Simulation summary

r2SCAN+rVV10 run on LaTh3Bi4 [Cmmm, #65] finished: real part of the dielectric function at 633 nm = 9.8, imaginary permittivity ε″ at 633 nm = 6.3
r2SCAN meta-GGA run on CeRhSi3 [I4mm, #107] finished: shear modulus G = 64.7 GPa, modulus of elasticity in tension = 165 GPa, transverse contraction ratio = 0.27, theoretical density = 6.22 g/cm³, bulk modulus under hydrostatic loading = 120 GPa, universal anisotropy = 0.01
r2SCAN meta-GGA run on InHf2(PO4)3 [R-3c, #167] finished: shear modulus G = 54.2 GPa, modulus of elasticity in tension = 143 GPa, transverse contraction ratio = 0.32, theoretical density = 4.75 g/cm³, bulk modulus under hydrostatic loading = 130 GPa, universal anisotropy = 0.78
r2SCAN+rVV10 run on NbCl5 [P21/c] finished: single-crystal elastic constant C44 = 10.9 GPa, single-crystal elastic constant C55 = 8.5 GPa, single-crystal elastic constant C66 = 10.3 GPa, single-crystal elastic constant C15 = 3.3 GPa, single-crystal elastic constant C25 = 0.7 GPa, single-crystal elastic constant C35 = -2.3 GPa
r2SCAN meta-GGA run on Pt5Zn2Sn [Pbam] finished: ε″ (interband, 3 eV) = 11, ε″ (interband, 5 eV) = 6.9
r2SCAN meta-GGA run on SrRhAl5 [P4/mmm, #123] finished: Sr 4d contribution to N(EF) in states per eV per Sr atom = 0.38, Rh 4d contribution to N(EF) in states per eV per Rh atom = 0.24, Al 3p contribution to N(EF) in states per eV per Al atom = 0.23
r2SCAN meta-GGA run on BaSr6Mg2 [C2/m, #12] finished: single-crystal elastic constant C46 = -0.7 GPa
r2SCAN meta-GGA run on Ba3IrO6 [Fm-3m, #225] finished: average volume per atom = 17.1 A^3/atom
r2SCAN shifted to the HSE06 gap run on orthorhombic Nd2TiO5 (remark: 4f levels left out) finished: absorption threshold for vertical transitions at α = 1 μm⁻¹ = 5.30 eV, computed energy difference ΔE (absorption onset minus band gap) = 0.13 eV, absorption threshold for vertical transitions at α = 10 μm⁻¹ = 5.51 eV, α_direct at λ = 589 nm = 0.00 per μm, maximum theoretical PV efficiency for a 0.5-micrometer-thick absorber (direct absorption only) = 0.0 %
r2SCAN+rVV10 run on MgNpBr6 [C2/m] finished: largest sphere-integrated spin magnetisation = 2.96 Bohr magnetons
HSE06 hybrid DFT run on magnesium nitride chloride [R-3m, #166] finished: computed minimum direct energy gap = 3.65 eV, computed Eg^SOC = 3.64 eV
r2SCAN meta-GGA run on SrIrPdIn2 [P4/nmm, #129] finished: reflectance at 450 nm = 54 %, reflectance at 550 nm = 58 %, reflectance at 633 nm = 62 %, reflectance at 650 nm = 62 %